Computed values

H/O/TiN(111) with a full O layer on the next-layer N sites and an H:O ratio of 1:3, H sitting on O, (benzene)(1,3-cyclohexadiene)ruthenium adsorbed, surface cell area 0.93 nm²; RPBE//r2SCAN+rVV10 (remark: not checked against measurements); adsorption energy for molecular (undissociated) adsorption, negative if favorable 0.19 eV